{"formula": "titanium aluminum carbide (Ti2AlC)", "sg": "P6_3/mmc, no. 194", "case": "migration of the oxygen interstitial, fastest direction, in the (001) plane, at 1 bar O2, assuming a dilute solution and no compound formation", "xc": "RPBE + harmonic transition-state theory on rescaled r2SCAN geometries and vibrations", "remark": "not checked against measurements; one saddle of the network is mostly a move of host atoms, with an assumed prefactor; reaching this path from the most stable site may cost more; beyond the dilute limit, so only a formal value", "common logarithm of the permeability coefficient in atoms per metre per second at 100 °C": 45.3, "common logarithm of the permeability coefficient in atoms per metre per second at 400 °C": 33.0, "common logarithm of the permeability coefficient in atoms per metre per second at 800 °C": 27.5}
{"formula": "titanium silicide (TiSi)", "sg": "Pnma, no. 62", "case": "migration of the nitrogen interstitial, along the [010] axis of most rapid transport, exposed to NH3 and H2 at 1 bar each, treated as a dilute solid solution with no compound precipitation", "xc": "RPBE + harmonic transition-state theory on rescaled r2SCAN geometries and vibrations", "remark": "not checked against measurements", "common logarithm of the permeability coefficient in atoms per metre per second at 100 °C": -8.2, "common logarithm of the permeability coefficient in atoms per metre per second at 400 °C": 6.0, "common logarithm of the permeability coefficient in atoms per metre per second at 800 °C": 12.8}
{"formula": "intermetallic TiAl3", "sg": "I4/mmm, no. 139", "case": "migration of the fluorine interstitial, fastest direction, in the (001) plane, at 1 bar F2, assuming a dilute solution and no compound formation", "xc": "RPBE + harmonic transition-state theory on rescaled r2SCAN geometries and vibrations", "remark": "not checked against measurements; beyond the dilute limit, so only a formal value", "common logarithm of the permeability coefficient in atoms per metre per second at 100 °C": 28.6, "common logarithm of the permeability coefficient in atoms per metre per second at 400 °C": 23.8, "common logarithm of the permeability coefficient in atoms per metre per second at 800 °C": 21.7}
{"formula": "Rh", "sg": "Fm-3m, no. 225", "case": "migration of the iodine interstitial, migrating iodine ejects and replaces a lattice rhodium atom, exposed to I2 at 1 bar, for a hypothetical dilute solution that forms no compound", "xc": "r2SCAN + harmonic transition-state theory", "remark": "not checked against measurements; the small cell strains the interstitial, raising its energy; the small cell strains the saddle, raising its energy; one saddle of the network is mostly a move of host atoms, with an assumed prefactor; the barrier differs much at the rougher settings that chose the path", "common logarithm of the permeability coefficient in atoms per metre per second at 100 °C": -107.2, "common logarithm of the permeability coefficient in atoms per metre per second at 400 °C": -51.4, "common logarithm of the permeability coefficient in atoms per metre per second at 800 °C": -25.5}
{"formula": "RhSi", "sg": "Pnma", "case": "O migration by the interstitial mechanism, in the fastest direction, along [010], under 1 bar of O2, as if the solution stayed dilute and no compound formed", "xc": "r2SCAN+rVV10 + harmonic transition-state theory on rescaled r2SCAN geometries and vibrations", "remark": "not checked against measurements; rough, as the barrier is comparable to kT", "common logarithm of the permeability coefficient in atoms per metre per second at 100 °C": 12.9, "common logarithm of the permeability coefficient in atoms per metre per second at 400 °C": 15.0, "common logarithm of the permeability coefficient in atoms per metre per second at 800 °C": 16.0}
{"formula": "Mo", "sg": "Im-3m, no. 229", "case": "migration of the phosphorus interstitial, P_PH3 = P_H2 = 1 bar, hypothetical dilute solution with compound formation suppressed", "xc": "r2SCAN+rVV10 + harmonic transition-state theory on rescaled r2SCAN geometries and vibrations", "remark": "not checked against measurements; the barrier differs much at the rougher settings that chose the path", "common logarithm of the permeability coefficient in atoms per metre per second at 100 °C": -33.0, "common logarithm of the permeability coefficient in atoms per metre per second at 400 °C": -8.4, "common logarithm of the permeability coefficient in atoms per metre per second at 800 °C": 3.2}
{"formula": "nickel silicide (Ni3Si)", "sg": "Pm-3m, no. 221", "case": "migration of the hydrogen interstitial, tunneling neglected, 1 bar H2, assuming a dilute solution and no compound formation", "xc": "r2SCAN + harmonic transition-state theory", "remark": "not checked against measurements", "common logarithm of the permeability coefficient in atoms per metre per second at 100 °C": 2.6, "common logarithm of the permeability coefficient in atoms per metre per second at 400 °C": 10.2, "common logarithm of the permeability coefficient in atoms per metre per second at 800 °C": 13.8}
{"formula": "titanium silicide (TiSi2)", "sg": "Fddd, no. 70", "case": "migration of the phosphorus interstitial, between jumps P replaces a lattice Si and forces it out, transport along [100], where it is fastest, lattice parameters a, b, c in increasing order, exposed to PH3 and H2 at 1 bar each, extrapolated from the dilute regime ignoring compound formation", "xc": "RPBE + harmonic transition-state theory on rescaled r2SCAN geometries and vibrations", "remark": "not checked against measurements; a lower, broken-up form of the interstitial isn't counted; one saddle of the network is mostly a move of host atoms, with an assumed prefactor; an unconverged hop may be higher", "common logarithm of the permeability coefficient in atoms per metre per second at 100 °C": -11.4, "common logarithm of the permeability coefficient in atoms per metre per second at 400 °C": 3.5, "common logarithm of the permeability coefficient in atoms per metre per second at 800 °C": 10.5}
{"formula": "TaC", "sg": "Fm-3m", "case": "Cl migration by the interstitial mechanism, at rest Cl takes a site of C and pushes that atom out, under 1 bar of Cl2, as if the solution stayed dilute and no compound formed", "xc": "RPBE + harmonic transition-state theory on rescaled r2SCAN geometries and vibrations", "remark": "not checked against measurements; the small cell strains the interstitial, raising its energy; the small cell strains the saddle, raising its energy; a lower path may have been missed", "common logarithm of the permeability coefficient in atoms per metre per second at 100 °C": -142.0, "common logarithm of the permeability coefficient in atoms per metre per second at 400 °C": -70.9, "common logarithm of the permeability coefficient in atoms per metre per second at 800 °C": -37.9}
{"formula": "AuAl2", "sg": "Fm-3m", "case": "N migration by the interstitial mechanism, under 1 bar each of NH3 and H2, as if the solution stayed dilute and no compound formed", "xc": "r2SCAN + harmonic transition-state theory", "remark": "not checked against measurements", "common logarithm of the permeability coefficient in atoms per metre per second at 100 °C": -8.7, "common logarithm of the permeability coefficient in atoms per metre per second at 400 °C": 5.9, "common logarithm of the permeability coefficient in atoms per metre per second at 800 °C": 12.9}
{"formula": "tantalum nitride (Ta2N)", "sg": "P-31m, no. 162", "case": "migration of the chlorine interstitial, at rest Cl takes a site of N and pushes that atom out, in the fastest direction, within the (001) plane, under 1 bar of Cl2, as if the solution stayed dilute and no compound formed", "xc": "r2SCAN+rVV10 + harmonic transition-state theory on rescaled r2SCAN geometries and vibrations", "remark": "not checked against measurements; the lowest interstitial has a host atom off its site, which may take a high barrier to reach; the small cell strains the saddle, raising its energy; reaching this path from the most stable site may cost more", "common logarithm of the permeability coefficient in atoms per metre per second at 100 °C": -60.9, "common logarithm of the permeability coefficient in atoms per metre per second at 400 °C": -26.3, "common logarithm of the permeability coefficient in atoms per metre per second at 800 °C": -10.2}
{"formula": "Ir", "sg": "Fm-3m", "case": "H migration by the interstitial mechanism, no tunneling, under 1 bar of H2, as if the solution stayed dilute and no compound formed", "xc": "r2SCAN+rVV10 + harmonic transition-state theory on rescaled r2SCAN geometries and vibrations", "remark": "the same calculation in r2SCAN missed its lab check on activation energies", "common logarithm of the permeability coefficient in atoms per metre per second at 100 °C": 0.1, "common logarithm of the permeability coefficient in atoms per metre per second at 400 °C": 8.7, "common logarithm of the permeability coefficient in atoms per metre per second at 800 °C": 12.7}
{"formula": "intermetallic RuAl", "sg": "Pm-3m, no. 221", "case": "migration of the nitrogen interstitial, at 1 bar N2, assuming a dilute solution and no compound formation", "xc": "r2SCAN + harmonic transition-state theory", "remark": "not checked against measurements", "common logarithm of the permeability coefficient in atoms per metre per second at 100 °C": -15.4, "common logarithm of the permeability coefficient in atoms per metre per second at 400 °C": -0.4, "common logarithm of the permeability coefficient in atoms per metre per second at 800 °C": 6.6}
{"formula": "titanium nitride (Ti2N)", "sg": "P4_2/mnm, no. 136", "case": "migration of the fluorine interstitial, along the [001] axis of most rapid transport, exposed to HF and H2 at 1 bar each, treated as a dilute solid solution with no compound precipitation", "xc": "PBEsol + harmonic transition-state theory on rescaled r2SCAN geometries and vibrations", "remark": "not checked against measurements", "common logarithm of the permeability coefficient in atoms per metre per second at 100 °C": 12.0, "common logarithm of the permeability coefficient in atoms per metre per second at 400 °C": 14.3, "common logarithm of the permeability coefficient in atoms per metre per second at 800 °C": 15.5}
{"formula": "intermetallic PtAl2", "sg": "Fm-3m, no. 225", "case": "migration of the nitrogen interstitial, at 1 bar N2, assuming a dilute solution and no compound formation", "xc": "r2SCAN+rVV10 + harmonic transition-state theory on rescaled r2SCAN geometries and vibrations", "remark": "not checked against measurements; a lower, broken-up form of the interstitial isn't counted", "common logarithm of the permeability coefficient in atoms per metre per second at 100 °C": -3.8, "common logarithm of the permeability coefficient in atoms per metre per second at 400 °C": 6.1, "common logarithm of the permeability coefficient in atoms per metre per second at 800 °C": 10.7}
{"formula": "intermetallic Ni2Al3", "sg": "P-3m1, no. 164", "case": "migration of the oxygen interstitial, in the (001) plane, along the fastest direction, H2O and H2 at 1 bar each, hypothetical dilute solid solution with no compound phases", "xc": "r2SCAN+rVV10 + harmonic transition-state theory on rescaled r2SCAN geometries and vibrations", "remark": "not checked against measurements; a lower path may have been missed; reaching this path from the most stable site may cost more; beyond the dilute limit, so only a formal value", "common logarithm of the permeability coefficient in atoms per metre per second at 100 °C": 12.9, "common logarithm of the permeability coefficient in atoms per metre per second at 400 °C": 16.0, "common logarithm of the permeability coefficient in atoms per metre per second at 800 °C": 17.6}
{"formula": "tantalum carbide (Ta2C)", "sg": "P-3m1, no. 164", "case": "migration of the hydrogen interstitial, in the (001) plane, along the overall fastest direction, excluding tunneling, 1 bar H2 atmosphere, hypothetical dilute solution without compound formation", "xc": "r2SCAN+rVV10 + harmonic transition-state theory on rescaled r2SCAN geometries and vibrations", "remark": "not checked against measurements", "common logarithm of the permeability coefficient in atoms per metre per second at 400 °C": 16.9, "common logarithm of the permeability coefficient in atoms per metre per second at 800 °C": 17.7}
{"formula": "tantalum nitride (TaN)", "sg": "P-6m2, no. 187", "case": "migration of the fluorine interstitial, along the [001] axis of most rapid transport, exposed to HF and H2 at 1 bar each, treated as a dilute solid solution with no compound precipitation", "xc": "PBEsol + harmonic transition-state theory on rescaled r2SCAN geometries and vibrations", "remark": "not checked against measurements; a lower path may have been missed", "common logarithm of the permeability coefficient in atoms per metre per second at 100 °C": -80.8, "common logarithm of the permeability coefficient in atoms per metre per second at 400 °C": -37.0, "common logarithm of the permeability coefficient in atoms per metre per second at 800 °C": -16.6}
{"formula": "Al3Sc", "sg": "Pm-3m", "case": "Cl migration by the interstitial mechanism, under 1 bar of Cl2, as if the solution stayed dilute and no compound formed", "xc": "r2SCAN+rVV10 + harmonic transition-state theory on rescaled r2SCAN geometries and vibrations", "remark": "not checked against measurements", "common logarithm of the permeability coefficient in atoms per metre per second at 100 °C": -32.6, "common logarithm of the permeability coefficient in atoms per metre per second at 400 °C": -10.0, "common logarithm of the permeability coefficient in atoms per metre per second at 800 °C": 0.5}
{"formula": "hafnium nitride (HfN)", "sg": "Fm-3m, no. 225", "case": "migration of the oxygen interstitial, P_H2O = P_H2 = 1 bar, hypothetical dilute solution with compound formation suppressed", "xc": "RPBE + harmonic transition-state theory on rescaled r2SCAN geometries and vibrations", "remark": "not checked against measurements", "common logarithm of the permeability coefficient in atoms per metre per second at 100 °C": -36.2, "common logarithm of the permeability coefficient in atoms per metre per second at 400 °C": -10.8, "common logarithm of the permeability coefficient in atoms per metre per second at 800 °C": 1.0}
{"formula": "intermetallic CoAl", "sg": "Pm-3m, no. 221", "case": "migration of the fluorine interstitial, P_HF = P_H2 = 1 bar, hypothetical dilute solution with compound formation suppressed", "xc": "r2SCAN+rVV10 + harmonic transition-state theory on rescaled r2SCAN geometries and vibrations", "remark": "not checked against measurements; run without spin, though r2SCAN would give the crystal moments", "common logarithm of the permeability coefficient in atoms per metre per second at 100 °C": -41.2, "common logarithm of the permeability coefficient in atoms per metre per second at 400 °C": -14.8, "common logarithm of the permeability coefficient in atoms per metre per second at 800 °C": -2.5}
{"formula": "Ta", "sg": "Im-3m, no. 229", "case": "migration of the chlorine interstitial, at 1 bar Cl2, assuming a dilute solution and no compound formation", "xc": "r2SCAN + harmonic transition-state theory", "remark": "not checked against measurements", "common logarithm of the permeability coefficient in atoms per metre per second at 100 °C": -17.5, "common logarithm of the permeability coefficient in atoms per metre per second at 400 °C": -1.9, "common logarithm of the permeability coefficient in atoms per metre per second at 800 °C": 5.3}
{"formula": "V", "sg": "Im-3m", "case": "N migration by the interstitial mechanism, under 1 bar each of NH3 and H2, as if the solution stayed dilute and no compound formed", "xc": "r2SCAN + harmonic transition-state theory", "remark": "this method missed its lab check on diffusivities; run without spin, though r2SCAN would give the crystal moments; beyond the dilute limit, so only a formal value", "common logarithm of the permeability coefficient in atoms per metre per second at 100 °C": 38.9, "common logarithm of the permeability coefficient in atoms per metre per second at 400 °C": 32.2, "common logarithm of the permeability coefficient in atoms per metre per second at 800 °C": 29.3}
{"formula": "zirconium nitride (ZrN)", "sg": "Fm-3m, no. 225", "case": "migration of the fluorine interstitial, at 1 bar F2, assuming a dilute solution and no compound formation", "xc": "PBEsol + harmonic transition-state theory on rescaled r2SCAN geometries and vibrations", "remark": "not checked against measurements", "common logarithm of the permeability coefficient in atoms per metre per second at 100 °C": -11.8, "common logarithm of the permeability coefficient in atoms per metre per second at 400 °C": 1.4, "common logarithm of the permeability coefficient in atoms per metre per second at 800 °C": 7.6}